DFT results

r²SCAN+rVV10 with HSE06 band edges gives P42/nmc ZrO2(100) on Cmcm YBO3(100) a valence-band offset (film minus the substrate) of 0.53 eV and a conduction-band offset (film minus the substrate) of -0.89 eV.